Computed values

With ωB97M-V//ωB97X-D3(BJ), we obtain for the gas-phase unimolecular decomposition of the Sn(SiH3)4 cation to the Sn(SiH3)3 cation and neutral SiH3 (remark: not checked against measurements) a 0 K dissociation energy of 1.14 eV.

Calculations on the oxidation of the Ge–H bond in the germanium cluster model GeH(GeH3)2-H by HO2⁻ in water (+2 explicit H2O, 1 M etchant, 1-step oxidation) with ωB97M-V/SMD//B3LYP-D4 (remark: this method missed its lab check; probably too high, as this functional overestimates saddles with a long O-O bond) yield a ΔG(separated reactants → TS, 25 °C) for concerted formation of Ge–O and H–O and cleavage of Ge–H and O–O of 140.9 kJ mol⁻¹.

With harmonic transition-state theory on r2SCAN+rVV10//rev-vdW-DF2, we obtain for the surface dissociation step O2(ad) → 2 O(ad) on platinum(111) (remark: the same calculation in rev-vdW-DF2 missed its lab check on barriers; may include the slab's own magnetism) a decadic logarithm of the forward rate coefficient in s⁻¹ at 200 °C of 9.6, a decadic logarithm of the forward rate coefficient in s⁻¹ at 300 °C of 10.2, a decadic logarithm of the forward rate coefficient in s⁻¹ at 400 °C of 10.7, a log10(k_rev/s⁻¹) at 300 °C, per site at unit coverages of -7.8 and a log10 γ at 300 °C, γ = reaction probability per gas-surface collision of 0.0.

With r2SCAN+rVV10, we obtain for the reaction AlCH3(g) + H* → AlH(CH3)* (insertion in a surface bond) at a surface Si atom on H-covered 4H-SiC(0001) (0.98 nm² cell) (remark: not checked against measurements) an activation barrier relative to the adsorbed state of 0.42 eV, an apparent activation energy (TS relative to the separated reactants) of 0.19 eV, a ΔE‡_rev (referenced to an intermediate) of 1.63 eV and an energetic span of the reaction path (largest rise from any state to a later one) of 0.42 eV.

With DFT-r2SCAN, we obtain for an O atom (bonded to 2 In and 1 Zn; 2.67 Å from the defect) at an O vacancy holding one H (charge +1; as H on metal; the missing O was bonded to 2 In and 2 Zn; nearest metals Zn at 2.0 Å, In at 2.2 Å, Zn at 2.2 Å, In at 2.3 Å and Ga at 3.7 Å) in amorphous In-Ga-Zn oxide (In:Ga:Zn = 5:1:6) (remark: not checked against measurements; a learned potential made the glass; without the cell's charged background, about 0.2 eV higher per unit of positive charge; with the core hole its sign may differ) an initial-state ΔBE(O 1s) vs. the O mean in the defect-free film of -0.15 eV and a ΔEB(O 1s, initial state) with respect to the same site in the defect-free cell of 0.22 eV.

Calculations on the reaction Ru(tmm)(CO)3 → C7H5O3Ru* + H* (by C-H scission; Ru(tmm)(CO)3 = tricarbonyl(trimethylenemethane)ruthenium) on bare Mo(110) surface (at a gas pressure of 10 Pa, in a 1.12 nm² simulation cell) with transition-state theory on r2SCAN+rVV10 (remark: this method missed its lab check on sticking probabilities; with estimated vibrations) yield a log10 of the rate constant of the reverse reaction in s⁻¹ at 250 °C of 4.5 and a log10 of the fraction of impinging molecules that react at 250 °C of 0.0.

With r2SCAN with spin–orbit coupling, we obtain for L10 PdZn (space group P4/mmm) (remark: not checked against measurements) a (ρ₀λ)_a, constant mean free path of 14.7 ×10⁻¹⁶ Ω m², a ρ₀λ product along c (constant mean free path approximation) of 7.29 ×10⁻¹⁶ Ω m² and a direction-averaged ρ₀λ product (constant mean free path approximation) of 11.0 ×10⁻¹⁶ Ω m².

Calculations on the reaction H(g) + H* → H2(g) (abstraction by a radical) at a surface Ge atom on hydrogen-covered germanium (110) surface (1.36 nm² surface cell) with r2SCAN+rVV10 yield a zero-point energy correction to the reaction energy from the separated reactants to the separated products of 0.07 eV.

Calculations on one Kr atom in BPSG with an atomic ratio B:P:Si = 3:2:14 (modeled as Si28B6P4O75) (transition state for passage through the bottleneck of one cell (ring of 5 Si, 2 B and 7 O), centred 2.01 Å from the nearest atom of the undeformed glass, tightest contact Kr to O at 2.63 Å) with r2SCAN+rVV10 (remark: the glass is a bond-switching model; bonds of the glass change; counted from a lower form of the glass) yield a highest harmonic frequency of the guest (host atoms fixed) of 210 cm^-1 and a harmonic vibrational frequency of the guest's 2nd highest mode with the glass atoms frozen of 150 cm^-1.

Calculations on an O atom (bonded to 2 In and 2 Zn; 3.66 Å from the defect) at interstitial H (charge +1; as a hydroxyl; nearest metals Zn at 2.5 Å, Zn at 2.5 Å, In at 2.7 Å, In at 2.9 Å and Zn at 3.1 Å) in amorphous In-Zn-O with In:Zn = 1:2 with LAK on r2SCAN geometries (remark: such values missed their lab check; a learned potential made the glass; includes a lasting rearrangement of the glass; the sign means little, as η is near 1) yield an oxygen-17 quadrupolar coupling C_Q of -1.76 MHz.

With DD-PBE0 on HSE06 geometries, we obtain for a titanium monovacancy in rutile titanium(IV) oxide (space group P4_2/mnm) (net charge 0, spin quantum number 1, approx. C1 local symmetry) (remark: the state is in doubt) a total oxygen spin population of 1.99 electrons and a total titanium spin population of 0.01 electrons.

With DFT-r2SCAN, we obtain for Co on Y's site in YAl3N4 (space group Cm) (an ordered alloy) a Bader charge on Co for defect charge state q = +2 of 1.25 e, a Bader charge on Co for defect charge state q = 0 of 1.27 e and a Bader charge on Co for defect charge state q = -1 of 1.05 e.

Calculations on interstitial-type H defect near the boundary of non-crystalline Al2O3 on non-crystalline InGa3Zn2O8 (d = 1.4 Å from interface 2 into a-InGa3Zn2O8, bonding: 1 O (q = +1), 2 Ga (q = -1)) with HISS (remark: one site in one model; shallow levels aren't counted) yield a q for E_VBM ≤ EF ≤ E_CBM in a-InGa3Zn2O8 of 1 e.

With r2SCAN with spin–orbit coupling + Boltzmann transport with a constant mean free path, we obtain for Rh1 Si1 Y1 (space group Pnma) (r²SCAN geometry, b < a < c setting) (remark: not checked against measurements) a Δρ⊥/ρ0 (orbital, averaged over three axes, Bλ = 100 T·nm) of 1.2 %, a Δρ⊥/ρ0 (orbital, averaged over three axes, Bλ = 1000 T·nm) of 28 %, a longitudinal orbital magnetoresistance Δρ/ρ at Bℓ = 100 T nm, averaged over three axes of 0.24 % and a longitudinal orbital magnetoresistance Δρ/ρ at Bℓ = 1000 T nm, averaged over three axes of 7.1 %.

Calculations on antipolar orthorhombic (Pbca) HfO2 with La on 6.25% of the cation sites and compensating vacancies on 1.56% of the O sites (stress-free, one quasi-random Hf30La2O63 cell) with r2SCAN+rVV10 yield an effective number of nearest neighbors of La of 6.5, an average bond length of La of 2.384 Å, an effective number of nearest neighbors of Hf of 6.7, an average bond length of Hf of 2.133 Å, an effective number of nearest neighbors of O of 3.4 and an average bond length of O of 2.137 Å.

With DFT-HSE06, we obtain for one Se adatom on the S-terminated face of free-standing Janus MoSSe monolayer (2H phase) (remark: not checked against measurements) an E_f(q = 0), referenced to bulk Se of 1.22 eV.

Calculations on an O atom (bonded to 1 Ga and 2 Zn; 2.99 Å from the defect) at an O vacancy holding two H (charge 0; as two H on metals; the missing O was bonded to 4 Zn; nearest metals Zn at 1.7 Å, Zn at 1.8 Å, Zn at 2.8 Å, Zn at 2.9 Å and Zn at 3.7 Å) in amorphous Ga-Zn-O with Ga:Zn = 1:5 with DFT-r2SCAN (remark: such values missed their lab check; a learned potential made the glass) yield an oxygen-17 quadrupolar coupling C_Q of 4.91 MHz and an electric field gradient asymmetry parameter of 0.20.

With r2SCAN with a full core hole, we obtain for an O atom (neighbours In at 2.17 Å (which has 4 O), In at 2.20 Å (6 O), In at 2.21 Å (5 O), In at 2.42 Å (5 O); 2.63 Å from the defect) at an O vacancy (charge 0; the missing O was bonded to 3 In; nearest metals In at 1.8 Å, In at 2.2 Å, In at 2.3 Å, In at 2.8 Å and Ga at 3.8 Å) in amorphous In-Ga-O with In:Ga = 3:1 (spectral broadening 1 eV, measured ZnO peak used as the energy calibration standard) (remark: such values missed their lab check; a learned potential made the glass) a leading-edge position of the O K-edge XAS at σ_abs = 0.25 Mb of 530.87 eV, an O K-edge XAS centroid (528–548 eV) of 537.80 eV, a 1st peak energy in O K-XANES (of 4 peaks) of 532.8 eV, an O K-edge photoabsorption peak location (no. 2 of 4) of 535.2 eV, an oxygen K-edge NEXAFS peak position (3rd peak out of 4) of 537.6 eV and a position of the 4th of 4 absorption peaks at the O K edge of 544.8 eV.

With optB88-vdW//rev-vdW-DF2, we obtain for the elementary step Al(CH3)2* + * → Al(CH3)* + CH3* on Ni(111) (remark: this method puts whole depositions too far uphill) a reaction energy relative to isolated adsorbed species, without coadsorbate interactions of -0.39 eV.

Calculations on SiGe (F-43m) with C on 1.56% of the Ge sites (3.7×10²⁰ cm⁻³) (ordered alloy, periodic array of neutral dopants, at the undoped r2SCAN lattice, site symmetry -43m) with DFT-r2SCAN (remark: not checked against measurements) yield an average C nearest-neighbor distance of 2.034 Å, a displacement Δr of C relative to the host lattice site of 0.00 Å and a mean undoped-host bond length at the substitution site of 2.402 Å.

With r2SCAN+rVV10, we obtain for the band of the symmetric Si-H stretch of SiH2 bonded to two Si (one mode per cell) at the reacting site after the step Si2H6(g) → Si2H5* + H* (at an adatom and the nearest rest atom (bare Si and bare Si)) on clean Si(111)-2×2 with adatoms (cell area 1.5 nm²) (remark: not checked against measurements; this method's intensities are noisy on Si and Ge, and weak ones by twofold or more; the product may have lower forms) an out-of-plane IR intensity per cell of 2.4 km/mol.

Calculations on scandium replacing gallium in ZB gallium monoarsenide (defect conc. 1E20/cm³, charge 0) with r2SCAN + T-matrix and Boltzmann transport (remark: this method missed its lab check) yield a κph at T = 200 K of 36.0 W/(m·K), a κph at T = 400 K of 20.2 W/(m·K) and a κph at T = 600 K of 14.0 W/(m·K).

Calculations on the elementary step SiFCH3* + * → CH3* + SiF* on W(110) with RPBE//rev-vdW-DF2 yield an ETS − EIS, with the adsorbed reactant as initial state of 0.40 eV.

Calculations on the etch step (*O)3Hf(OH) + HCl(g) → (*O)3HfCl + H2O(g) (HCl replacing OH; Hf in place of the reacting Si atom) on α-cristobalite SiO2(101) with 4.9 single silanols per nm² (1.63 nm² cell) with r2SCAN+rVV10 (remark: the saddle covers only a later part of the step; so low a frequency is only rough) yield a lower limit of the transition-state imaginary vibrational frequency of 89 cm^-1.